the gas-phase reaction SEt2 → SHEt + C2H4 was studied in transition-state theory on CCSD(T)//PBE0-D3(BJ) (remark: not checked against measurements), where its log10[k∞(200 °C)/s⁻¹] equals -16.6, its log10[k∞(300 °C)/s⁻¹] equals -11.3 and its log10[k∞(400 °C)/s⁻¹] equals -7.5.
Within transition-state theory on ωB97M-V//PBE0-D3(BJ), the gas-phase reaction SiMe3(NHEt) → SiHMe3 + HN=CHMe (remark: not checked against measurements) is found to have a log10[k∞(200 °C)/s⁻¹] of -23.9, a log10[k∞(300 °C)/s⁻¹] of -17.5 and a log10[k∞(400 °C)/s⁻¹] of -13.0.
the gas-phase reaction Hf(NMe2)3(OtBu) → Hf(NMe2)3(OH) + Me2C=CH2 was studied in transition-state theory on ωB97M(2)//PBE0-D3(BJ) (remark: not checked against measurements), where its log10[k∞(200 °C)/s⁻¹] equals -15.3, its log10[k∞(300 °C)/s⁻¹] equals -10.3 and its log10[k∞(400 °C)/s⁻¹] equals -6.7.
the gas-phase reaction SiMe3(OiPr) → SiMe3(OH) + propene was studied in transition-state theory on r²SCAN-D4//PBE0-D3(BJ) (remark: not checked against measurements), where its log10[k∞(200 °C)/s⁻¹] equals -12.5, its log10[k∞(300 °C)/s⁻¹] equals -7.9 and its log10[k∞(400 °C)/s⁻¹] equals -4.6.
the gas-phase reaction AsH2(OtBu) → AsH2(OH) + Me2C=CH2 was studied in transition-state theory on CCSD(T)//PBE0-D3(BJ) (remark: not checked against measurements), where its log10[k∞(200 °C)/s⁻¹] equals -12.4, its log10[k∞(300 °C)/s⁻¹] equals -7.8 and its log10[k∞(400 °C)/s⁻¹] equals -4.5.
the gas-phase reaction SnH3(iBu) → SnH2 + isobutane was studied in transition-state theory on ωB97M(2)//PBE0-D3(BJ) (remark: not checked against measurements), where its log10[k∞(200 °C)/s⁻¹] equals -12.4, its log10[k∞(300 °C)/s⁻¹] equals -7.9 and its log10[k∞(400 °C)/s⁻¹] equals -4.7.
the gas-phase reaction SnCl3(OEt) → SnCl3(OH) + C2H4 was studied in transition-state theory on r²SCAN-D4//PBE0-D3(BJ) (remark: not checked against measurements), where its log10[k∞(200 °C)/s⁻¹] equals -10.4, its log10[k∞(300 °C)/s⁻¹] equals -6.0 and its log10[k∞(400 °C)/s⁻¹] equals -3.0.
Within transition-state theory on CCSD(T)//PBE0-D3(BJ), the gas-phase reaction GeH3(nPr) → GeH2 + C3H8 (remark: not checked against measurements) is found to have a log10[k∞(200 °C)/s⁻¹] of -13.0, a log10[k∞(300 °C)/s⁻¹] of -8.3 and a log10[k∞(400 °C)/s⁻¹] of -5.1.
the gas-phase reaction GaH2(iPr) → GaH3 + propene was studied in transition-state theory on CCSD(T)//PBE0-D3(BJ) (remark: not checked against measurements), where its log10[k∞(200 °C)/s⁻¹] equals -2.2, its log10[k∞(300 °C)/s⁻¹] equals 0.4 and its log10[k∞(400 °C)/s⁻¹] equals 2.3.
the gas-phase reaction Ti(NEt2)(OMe)3 → Ti(NHEt)(OMe)3 + C2H4 was studied in transition-state theory on ωB97M-V//PBE0-D3(BJ) (remark: not checked against measurements), where its log10[k∞(200 °C)/s⁻¹] equals -17.9, its log10[k∞(300 °C)/s⁻¹] equals -12.4 and its log10[k∞(400 °C)/s⁻¹] equals -8.6.
the gas-phase reaction GeCl3(StBu) → GeCl3(SH) + Me2C=CH2 was studied in transition-state theory on r²SCAN-D4//PBE0-D3(BJ) (remark: not checked against measurements), where its log10[k∞(200 °C)/s⁻¹] equals -3.0, its log10[k∞(300 °C)/s⁻¹] equals 0.0 and its log10[k∞(400 °C)/s⁻¹] equals 2.1.
Within transition-state theory on CCSD(T)//PBE0-D3(BJ), the gas-phase reaction B(OEt)3 → BH(OEt)2 + MeCHO (remark: not checked against measurements) is found to have a log10[k∞(200 °C)/s⁻¹] of -18.7, a log10[k∞(300 °C)/s⁻¹] of -13.0 and a log10[k∞(400 °C)/s⁻¹] of -9.0.
Within transition-state theory on ωB97M-V//PBE0-D3(BJ), the gas-phase reaction Si(tBu)(OMe)3 → SiH(OMe)3 + Me2C=CH2 (remark: not checked against measurements) is found to have a log10[k∞(200 °C)/s⁻¹] of -25.5, a log10[k∞(300 °C)/s⁻¹] of -18.8 and a log10[k∞(400 °C)/s⁻¹] of -14.1.
Within transition-state theory on CCSD(T)//PBE0-D3(BJ), the gas-phase reaction TaCl4(NHEt) → TaHCl4 + HN=CHMe (remark: not checked against measurements; the saddle lies below the separated products) is found to have a log10[k∞(200 °C)/s⁻¹] of -5.0, a log10[k∞(300 °C)/s⁻¹] of -1.8 and a log10[k∞(400 °C)/s⁻¹] of 0.4.
the gas-phase reaction TeH(NiPr2) → Te + HNiPr2 was studied in transition-state theory on ωB97M-V//PBE0-D3(BJ) (remark: not checked against measurements; the products need a change of spin), where its log10[k∞(200 °C)/s⁻¹] equals -2.6, its log10[k∞(300 °C)/s⁻¹] equals 0.1 and its log10[k∞(400 °C)/s⁻¹] equals 2.1.
the gas-phase reaction SeH(SMe) → Se + MeSH was studied in transition-state theory on ωB97M(2)//PBE0-D3(BJ) (remark: not checked against measurements; the saddle lies below the separated products; the products need a change of spin), where its log10[k∞(200 °C)/s⁻¹] equals -4.5, its log10[k∞(300 °C)/s⁻¹] equals -1.0 and its log10[k∞(400 °C)/s⁻¹] equals 1.4.
Within transition-state theory on CCSD(T)//PBE0-D3(BJ), the gas-phase reaction Ti(OMe)4 → TiH(OMe)3 + HCHO (remark: not checked against measurements; the saddle lies below the separated products) is found to have a log10[k∞(200 °C)/s⁻¹] of -12.3, a log10[k∞(300 °C)/s⁻¹] of -7.8 and a log10[k∞(400 °C)/s⁻¹] of -4.5.
the gas-phase reaction SnH3(OSiMe3) → SnH2 + SiMe3(OH) was studied in transition-state theory on ωB97M-V//PBE0-D3(BJ) (remark: not checked against measurements), where its log10[k∞(200 °C)/s⁻¹] equals -10.5, its log10[k∞(300 °C)/s⁻¹] equals -6.4 and its log10[k∞(400 °C)/s⁻¹] equals -3.4.
the gas-phase reaction GeH3(iPr) → GeH2 + C3H8 was studied in transition-state theory on ωB97M-V//PBE0-D3(BJ) (remark: not checked against measurements), where its log10[k∞(200 °C)/s⁻¹] equals -14.4, its log10[k∞(300 °C)/s⁻¹] equals -9.5 and its log10[k∞(400 °C)/s⁻¹] equals -6.0.
the gas-phase reaction GaH2(SMe) → GaH + MeSH was studied in transition-state theory on PBE0-D3(BJ) (remark: not checked against measurements), where its log10[k∞(200 °C)/s⁻¹] equals -10.1, its log10[k∞(300 °C)/s⁻¹] equals -6.0 and its log10[k∞(400 °C)/s⁻¹] equals -3.1.
Within transition-state theory on PBE0-D3(BJ), the gas-phase reaction Se(NEtMe)2 → SeH(NEtMe) + MeN=CHMe (remark: not checked against measurements) is found to have a log10[k∞(200 °C)/s⁻¹] of -6.1, a log10[k∞(300 °C)/s⁻¹] of -2.6 and a log10[k∞(400 °C)/s⁻¹] of -0.2.
Within transition-state theory on CCSD(T)//ωB97M-V, the gas-phase reaction GeH3(iPr) → GeH4 + propene (remark: not checked against measurements) is found to have a log10[k∞(200 °C)/s⁻¹] of -31.3, a log10[k∞(300 °C)/s⁻¹] of -23.4 and a log10[k∞(400 °C)/s⁻¹] of -17.9.
the gas-phase reaction SiH3(NEt2) → SiH(NEt2) + H2 was studied in transition-state theory on PBE0-D3(BJ) (remark: not checked against measurements), where its log10[k∞(200 °C)/s⁻¹] equals -13.4, its log10[k∞(300 °C)/s⁻¹] equals -8.7 and its log10[k∞(400 °C)/s⁻¹] equals -5.4.
the gas-phase reaction Cd(OEt)2 → Cd(OH)(OEt) + C2H4 was studied in transition-state theory on ωB97M-V//PBE0-D3(BJ) (remark: not checked against measurements), where its log10[k∞(200 °C)/s⁻¹] equals -13.3, its log10[k∞(300 °C)/s⁻¹] equals -8.5 and its log10[k∞(400 °C)/s⁻¹] equals -5.2.